First-principles data

With rev-vdW-DF2//r²SCAN+rVV10, we obtain for the reaction Ru(chd)(CO)3 → C9H7O3Ru* + H* (by C-H scission, on the surface's metal atoms; Ru(chd)(CO)3 = tricarbonyl(1,3-cyclohexadiene)ruthenium) at a full inhibitor layer of aniline (bound by aniline → C6H6N* + ½ H2; 4.5 per nm²) on bare (100) face of TiN (simulation cell cross-section 1.78 nm²) (remark: not checked against measurements; from a constrained structure, not a true saddle) an ETS relative to the separated reactants of 4.65 eV, a ΔE‡ (from the adsorbed state) of 5.07 eV and a TS energy on the inhibited surface relative to that on the uninhibited surface, each at its best site of 4.50 eV.
With HSE06-D3(BJ)//r²SCAN+rVV10, we obtain for the reaction O-H* + AlHMe2 → O-AlHMe* + CH4 (AlHMe2 = hydridodimethylaluminium) at a full inhibitor layer of (dimethylamino)trimethylsilane (bound by SiMe3(NMe2) + H* → SiC3H9* + C2H7N; 0.7 per nm²) on model SiOCH: methylated a-SiO2, 2.8 Si-CH3 nm⁻², 1.4 OH nm⁻² (simulation cell cross-section 1.45 nm²) (remark: not checked against measurements; one patch of a glass that a learned potential made; the slab may have a lower form) an ETS relative to the separated reactants of 0.64 eV, a ΔE‡ (from the adsorbed state) of 1.53 eV, a TS energy on the inhibited surface relative to that on the uninhibited surface, each at its best site of 1.26 eV, a reaction energy from the separated reactants to the adsorbed products of -1.56 eV and a ΔE, separated reactants → separated products of -1.17 eV.
Calculations on the reaction O-H* + HfCpCl3 → O-HfCl3* + CpH (HfCpCl3 = trichloro(cyclopentadienyl)hafnium) at a full inhibitor layer of butanethiol (bound by BuSH + OH* → C4H9S* + H2O; 3.3 per nm²) on OH-terminated amorphous HfO2 (6.7 OH nm⁻²) (simulation cell cross-section 1.19 nm²) with r²SCAN+rVV10 (remark: not checked against measurements; an unconfirmed saddle; one patch of a glass that a learned potential made) yield an ETS relative to the separated reactants of 0.87 eV, a ΔE‡ (from the adsorbed state) of 2.19 eV and a TS energy on the inhibited surface relative to that on the uninhibited surface, each at its best site of 2.11 eV.
With optB88-vdW//r²SCAN+rVV10, we obtain for the reaction Hf(MeCp)2Me2 → C14H19Hf* + H* (by C-H scission; Hf(MeCp)2Me2 = dimethylbis(methylcyclopentadienyl)hafnium) at a full inhibitor layer of butanethiol (bound by BuSH → C4H9S* + ½ H2; 6.1 per nm²), less one molecule per cell, on clean W(110) (simulation cell cross-section 1.48 nm²) (remark: not checked against measurements; the reference layer relaxed to a lower form) an ETS relative to the separated reactants of 1.60 eV, a ΔE‡ (from the adsorbed state) of 2.51 eV and a TS energy on the inhibited surface relative to that on the uninhibited surface, each at its best site of 3.26 eV.
With optB88-vdW//r²SCAN+rVV10, we obtain for the reaction HfCl4 → HfCl3* + Cl* at a full inhibitor layer of butylamine (bound by BuNH2 → C4H10N* + ½ H2; 6.1 per nm²) on clean Cu(111) (simulation cell cross-section 1.48 nm²) (remark: not checked against measurements; an inhibitor lifts off the surface, over an unknown barrier; from a constrained structure, not a true saddle; includes a rearrangement of the surface; the inhibitors move aside, over an unknown barrier; the top may be a constrained point on the way into the layer) an ETS relative to the separated reactants of 0.53 eV and a TS energy on the inhibited surface relative to that on the uninhibited surface, each at its best site of 1.23 eV.
Calculations on the reaction Hf(MeCp)2Me2 → C14H19Hf* + H* (by C-H scission; Hf(MeCp)2Me2 = dimethylbis(methylcyclopentadienyl)hafnium) at a full inhibitor layer of aniline (bound by aniline → C6H6N* + ½ H2; 1.9 per nm²), less one molecule per cell, on clean Ru(0001) (simulation cell cross-section 1.57 nm²) with optB88-vdW//r²SCAN+rVV10 (remark: not checked against measurements) yield an ETS relative to the separated reactants of -0.93 eV, a TS energy on the inhibited surface relative to that on the uninhibited surface, each at its best site of 0.74 eV and a reaction energy from the separated reactants to the adsorbed products of -1.16 eV.